DFT results

Rb3NaTh2Te6 [C2/m] was studied in r²SCAN+rVV10, where its centre of gravity of the occupied Te 5s states with respect to the top of the valence band equals -9.81 eV, its per-atom electron population of the occupied Te(5p) states equals 4.8 and its centre of gravity of the occupied Te 5p states with respect to the top of the valence band equals -1.41 eV.